Calculations on NiCaAsN in P4/nmm, no. 129 with r²SCAN+SOC yield a volume per atom of 14.8 Å^3/atom. Calculations on Bi3InTl3Ba4As in Cm, no. 8 with r2SCAN yield a volume per atom of 38.8 Å^3/atom.